Q: What does r2SCAN+rVV10 give for hexagonal LiBa2BiTe in P63/mmc?
A: The magnetic moment per atom is 0.0 μ_B/atom.

Q: What does DFT-r2SCAN give for cubic Sc2RuSn in Fm-3m?
A: The modulus of elasticity in shear is 30 GPa and the tensile modulus is 82 GPa.

Task: estimate the DFT-r2SCAN result for a (01-14)-oriented trigonal RuIr2Zn9 surface in P-3m1 (remark: perhaps lowered by a distortion).
Answer: specific surface energy 1.2 J/m^2

Task: estimate the DFT-r2SCAN result for TiAl2Ge in P42/mmc.
Answer: theoretical density 4.73 g/cm^3, signed distance to the hull of all other phases (positive above) 65 meV atom⁻¹, crystal binding energy relative to isolated atoms 4.28 eV per atom and total DOS at the Fermi energy 0.38 per eV per atom

Q: What does DFT-r2SCAN give for Ba2IrAu2 in Cmcm?
A: The theoretical density is 9.88 g/cm^3, the signed distance to the hull of all other phases (positive above) is 228 meV atom⁻¹, the crystal binding energy relative to isolated atoms is 4.05 eV per atom and the total DOS at the Fermi energy is 0.40 per eV per atom.

Q: What does r2SCAN+rVV10 give for orthorhombic Cs5Ba4Ta4O16 in Cmmm?
A: The volume is 21 Å³ per atom.

Q: What does the study of a defect (r2SCAN, along one configuration coordinate) give for P on S's site in Mg3ZnS4 in Pmn21?
A: The RT width of the acceptor PL band is 0.43 eV and the Huang-Rhys factor of the defect is 14.7.

Task: estimate the DFT-r2SCAN result for a (103)-oriented tetragonal Y2Pd surface in I4/mmm.
Answer: work function 3.4 eV

Task: estimate the r2SCAN+D4 result for tetragonal Bi2OS2 in P4/nmm.
Answer: theoretical density 7.60 g/cm^3 and signed distance to the hull of all other phases (positive above) -7 meV atom⁻¹

Task: estimate the optB86b-vdW result for GeAs2Se in Pmc21.
Answer: sliding energy barrier 4.95 meV/Å^2

Task: estimate the DFT-r2SCAN result for AuIn3As2Te2 in P-4m2.
Answer: E_form -0.3 eV per atom

Task: estimate the DFT-r2SCAN result for Sc4AsSe3 in I4/mmm.
Answer: volume 20 Å³ per atom

Task: estimate the r2SCAN+rVV10 result for Ca3Mg2RuO3 in P4/nmm.
Answer: volume 15 Å³ per atom

Q: What does DFT-r2SCAN give for a neutral Gd vacancy in Sr6Gd12Al12O41 in Cm (Gd-rich)?
A: The formation energy E_f is 2.4 eV.

Task: estimate the DFT-r2SCAN result for orthorhombic LuGe2 in Cmmm.
Answer: theoretical density 8.78 g/cm^3, signed distance to the hull of all other phases (positive above) 31 meV atom⁻¹, crystal binding energy relative to isolated atoms 4.58 eV per atom and total DOS at the Fermi energy 0.36 per eV per atom

Q: What does r2SCAN+U give for hexagonal Ba2ZnNiO5 in P-62m (remark: the crystal is unstable)?
A: The decomposition energy per O2 released is 0.95 eV per molecule.